First-principles data

MnFeSn4 (I422), Cd substituting for Mn, 1 in 4
functional: PBEsol+DMFT
largest local d moment surviving at long times in the paramagnet: 3.086 Bohr magnetons
maximum short-time (τ = 0) d-shell moment: 3.340 Bohr magnetons

MnRuSe<sub>2</sub> (P-4m2, tetragonal), 2D slab, number of layers: 2
functional: PBEsol+DMFT
largest local d moment surviving at long times in the paramagnet: 2.827 Bohr magnetons
maximum short-time (τ = 0) d-shell moment: 3.236 Bohr magnetons

WB, film with its surfaces parallel to the (100) planes, around 10 angstroms thick, outermost tungsten swapped out for vanadium
functional: PBEsol+DMFT
largest local d moment surviving at long times in the paramagnet: 0.624 Bohr magnetons
maximum short-time (τ = 0) d-shell moment: 1.981 Bohr magnetons
m*/m<sub>band</sub>: 1.389

Sc<sub>3</sub>Ti<sub>3</sub>FeBiSb (P-6, hexagonal)
functional: PBEsol+DMFT
largest local d moment surviving at long times in the paramagnet: 0.467 Bohr magnetons
maximum short-time (τ = 0) d-shell moment: 1.847 Bohr magnetons
m*/m<sub>band</sub>: 1.228

Fe2Ge (P-62m), (10-10) surface, 5.7 Å film
functional: PBEsol+DMFT
largest local d moment surviving at long times in the paramagnet: 2.330 Bohr magnetons
maximum short-time (τ = 0) d-shell moment: 2.609 Bohr magnetons

β-GaSe (P63/mmc), Mo substituting for Ga, 1 in 16
functional: PBEsol+DMFT
largest local d moment surviving at long times in the paramagnet: 2.054 Bohr magnetons
maximum short-time (τ = 0) d-shell moment: 2.576 Bohr magnetons

Y<sub>3</sub>Fe<sub>4</sub>B<sub>4</sub>C<sub>3</sub> (I4/mmm, tetragonal)
functional: PBEsol+DMFT
largest local d moment surviving at long times in the paramagnet: 1.401 Bohr magnetons
maximum short-time (τ = 0) d-shell moment: 2.134 Bohr magnetons

FePt<sub>2</sub>Ga (I4/mmm, tetragonal)
functional: PBEsol+DMFT
largest local d moment surviving at long times in the paramagnet: 2.720 Bohr magnetons
maximum short-time (τ = 0) d-shell moment: 2.870 Bohr magnetons

BaNb4O6 (Cmmm), Sb substituting for Nb (5-fold site), 1 in 12
functional: PBEsol+DMFT
largest local d moment surviving at long times in the paramagnet: 0.149 Bohr magnetons
maximum short-time (τ = 0) d-shell moment: 1.564 Bohr magnetons

In2MnZnF6 (Fm-3m), Al substituting for Zn, 1 in 4
functional: PBEsol+DMFT
largest local d moment surviving at long times in the paramagnet: 4.914 Bohr magnetons
maximum short-time (τ = 0) d-shell moment: 4.923 Bohr magnetons

MnIr4Ga3 (I4/mmm), neutral Ga-on-Mn antisite, 32-atom cell
functional: PBEsol+DMFT
largest local d moment surviving at long times in the paramagnet: 3.895 Bohr magnetons
maximum short-time (τ = 0) d-shell moment: 4.003 Bohr magnetons

Mg<sub>4</sub>RhAu<sub>2</sub>Ag (R-3m, rhombohedral), Cd incorporated on the Mg sublattice (Cd<sub>Mg</sub>) (next to 3 Ag, 4 Au, 6 Mg and 1 Rh), 1 in every 16 substituted
functional: PBEsol+DMFT
largest local d moment surviving at long times in the paramagnet: 0.054 Bohr magnetons
maximum short-time (τ = 0) d-shell moment: 0.941 Bohr magnetons

NbMn<sub>4</sub>In (F-43m, cubic)
functional: PBEsol+DMFT
largest local d moment surviving at long times in the paramagnet: 0.947 Bohr magnetons
maximum short-time (τ = 0) d-shell moment: 2.215 Bohr magnetons

CaIrNiP<sub>2</sub> (I-4m2, tetragonal), (100) surface plane, 3.9 Å thick film
functional: PBEsol+DMFT
largest local d moment surviving at long times in the paramagnet: 0.063 Bohr magnetons
maximum short-time (τ = 0) d-shell moment: 0.942 Bohr magnetons
m*/m<sub>band</sub>: 1.090

VH<sub>4</sub>O<sub>2</sub>Cl<sub>2</sub> (C2/m, monoclinic), Br incorporated on the Cl sublattice (Br<sub>Cl</sub>), 1 in every 10 substituted
functional: PBEsol+DMFT
remark: not the ground state
largest local d moment surviving at long times in the paramagnet: 2.970 Bohr magnetons
maximum short-time (τ = 0) d-shell moment: 3.039 Bohr magnetons

Ti<sub>6</sub>Al<sub>2</sub>O (P-3m1, trigonal)
functional: PBEsol+DMFT
largest local d moment surviving at long times in the paramagnet: 0.211 Bohr magnetons
maximum short-time (τ = 0) d-shell moment: 1.650 Bohr magnetons
m*/m<sub>band</sub>: 1.287